With r2SCAN + spin-orbit coupling, we obtain for rock-salt HfN (space group Fm-3m) (remark: not checked against measurements) a ballistic conductance per area (across the (001) plane) of 1.03 ×10¹⁵ S/m², a ballistic conductance per area (across the (110) plane) of 1.13 ×10¹⁵ S/m², a ballistic conductance per area (across the (111) plane) of 1.16 ×10¹⁵ S/m² and a ballistic conductance per area (mean over all planes) of 1.11 ×10¹⁵ S/m².
Calculations on Si incorporated on the Ga sublattice in alpha-Ga₂O₃ (q = +1, defect density 1×10²⁰ cm⁻³, without phonon-carrier scattering, orientational average) with HSE06 (partly with r2SCAN force constants) + T-matrix and Boltzmann transport (remark: the same calculation in r2SCAN missed its lab check on dopants that give free carriers; the defect's scattering is probably a little low) yield a lattice thermal conductivity at 300 K (with only the defect's force-constant change) of 14.0 W/(m K).